First-principles data

1. Li6CaCl8 [No. 225]: DFT (LDA) hole eff. mass (directional harmonic avg.) 1.057 m_0
2. alpha-trisilicon tetranitride, +2.4% biaxial strain in the (10-10) plane: GFN1-xTB (tight binding) (remark: doubtful) hole eff. mass (directional harmonic avg.) 3.344 m_0
3. ordered W0.5Mo0.5O3 [No. 4]: DFT (PBEsol) (remark: doubtful) hole eff. mass (directional harmonic avg.) 1.680 m_0
4. BaSrHfPbO6 [F-43m], on the lattice of BaSrHfTiO6: DFT (PBE) hole eff. mass (directional harmonic avg.) 1.161 m_0
5. InGaAlN3 [No. 156], -0.75% biaxial strain in the (0001) plane: DFT (PBE) (remark: doubtful) hole eff. mass (directional harmonic avg.) 0.376 m_0
6. CrMoO6 [No. 11]: DFT (PBE) hole eff. mass (directional harmonic avg.) 2.108 m_0
7. CsReS4 [No. 141]: DFT (PBEsol) hole eff. mass (directional harmonic avg.) 0.856 m_0
8. ordered Cd0.4Zn0.6S0.8Se0.2 [No. 160]: DFT (PBEsol) hole eff. mass (directional harmonic avg.) 0.298 m_0
9. BiSbS3 [No. 5], +1.2% biaxial strain in the (100) plane: PBE+D3(BJ) (remark: doubtful: it relaxed to a cell whose proportions differ from the given one's by over 8%) hole eff. mass (directional harmonic avg.) 0.660 m_0, E_strain 1.523 meV/atom, mean in-plane normal stress in the tension-positive convention 0.824 GPa
10. theta-aluminium oxide, at 10 GPa: DFT (PBEsol) hole eff. mass (directional harmonic avg.) 3.476 m_0
11. CSi2O6 [No. 21]: DFT (PBE) (remark: doubtful) hole eff. mass (directional harmonic avg.) 2.422 m_0
12. Al6MoO12 [R-3], +1.12% shear strain between [11-20] and [1-100]: DFT (PBEsol) (remark: doubtful) hole eff. mass (directional harmonic avg.) 0.990 m_0
13. ilmenite-type MnNiO3, +4.5% uniaxial strain along [1-100], other dimensions held: DFT (PBE) (remark: not the ground state) hole eff. mass (directional harmonic avg.) 1.787 m_0, highest spin moment of any atom 2.946 Bohr magnetons, E_strain 17.76 meV/atom, tension-positive uniaxial stress 13.02 GPa; vs lab value: unstrained MnNiO3 (R-3): ordered moment = 2.2 μB (for Mn, neutron diffraction)
14. KMgSb [No. 129], -1.5% biaxial strain in the (001) plane: DFT (PBEsol) (remark: doubtful) hole eff. mass (directional harmonic avg.) 0.492 m_0
15. CuGaO2 [R-3m], on the lattice of CuAlO2: SCAN (remark: doubtful) hole eff. mass (directional harmonic avg.) 0.989 m_0
16. Ba3Ti2PbO9 [No. 65]: DFT (PBE) (remark: doubtful) hole eff. mass (directional harmonic avg.) 1.432 m_0
17. CdSc2O4 [Fd-3m]: DFT (PBE) (remark: doubtful) hole eff. mass (directional harmonic avg.) 0.902 m_0
18. zinc-blende aluminium arsenide [No. 216], -1.2% uniaxial strain along [001]: SCAN hole eff. mass (directional harmonic avg.) 0.307 m_0, E_strain 0.822 meV/atom, tension-positive uniaxial stress -0.938 GPa
19. Mg2Zn3S4Se [R3m]: DFT (PBEsol) hole eff. mass (directional harmonic avg.) 0.410 m_0
20. Sc2GaAlO6 [P-6m2]: DFT (PBEsol) hole eff. mass (directional harmonic avg.) 1.132 m_0
21. KScSn2O6 [Amm2]: DFT (r2SCAN) hole eff. mass (directional harmonic avg.) 1.578 m_0
22. WTeMo2O12 [No. 75], -2.25% biaxial strain in the (100) plane: DFT (PBE) (remark: doubtful) hole eff. mass (directional harmonic avg.) 1.787 m_0
23. ordered InCl0.5Br0.5, 2D form, +2% biaxial strain in its plane: WC hole eff. mass (directional harmonic avg.) 0.621 m_0
24. RbTlSnF6 [P3m1], on the lattice of CsTlSnF6: DFT (PBEsol) (remark: doubtful) hole eff. mass (directional harmonic avg.) 3.056 m_0